With PBEsol, we obtain for Nb7Co6 μ phase (+1% [0001] uniaxial strain) a density of states within about 0.4 eV of the Fermi level of 1.085 states/eV per atom, an energy relative to the unstrained cell of 1.229 meV/atom and a uniaxial stress, positive in tension of 2.861 GPa.

Calculations on WSnSe4 in Pmn21 (external pressure of 1 GPa) with LDA yield a density of states within about 0.4 eV of the Fermi level of 0.425 states/eV per atom.

With rVV10, we obtain for Ta2Si4C5 in R-3m (external pressure of 1.5 GPa) a density of states within about 0.4 eV of the Fermi level of 0.182 states/eV per atom.

Calculations on HfTi7Si7Ge in Pm (at 4.5 GPa) with MS2 yield a density of states within about 0.4 eV of the Fermi level of 0.348 states/eV per atom.

With r2SCAN, we obtain for Mo4AlC3 in P63/mmc (-3% [11-20] uniaxial strain) a density of states within about 0.4 eV of the Fermi level of 0.638 states/eV per atom and a uniaxial stress, positive in tension of -4.938 GPa.